Formula & System & Functional & Remark & Result \\
\hline
Ni substituting for Ti at the (131) twin boundary in C54 TiSi2 & one solute atom per 0.73 nm², with a the shortest axis and c the longest & RPBE & not checked against measurements & min E_seg vs. substitutional solute in bulk TiSi2 (E_seg < 0: segregation favored) -0.72 eV \\
cobalt substituted on a Ti site at the CSL interface between C54-type TiSi2(001) and Si-terminated 3C-SiC(111) & Ti site at 3.4 Å from the interface plane, coverage one atom per 0.59 nm², 3:7 matching of surface cells, rotation 10.7°, SiC strain 1.6% and 1%, lattice setting a ≤ b ≤ c & r2SCAN & not checked against measurements; an idealized interface, with no sites tried inside the SiC & energy change on moving the solute from a substitutional site in bulk TiSi2 to the segregation site -0.96 eV \\
Si→Mn substitution at the coincident-site-lattice interface of C54 TiSi2(001) and Ru(0001) & one impurity atom per 0.79 nm², supercell of 1:3 surface unit cells, 29.9° in-plane rotation, 2% and 1.4% strain applied to ruthenium, indexed with a < b < c & r2SCAN & not checked against measurements; an idealized interface, with no sites tried inside the Ru & min E_seg vs. substitutional solute in bulk TiSi2 (E_seg < 0: segregation favored) -0.71 eV \\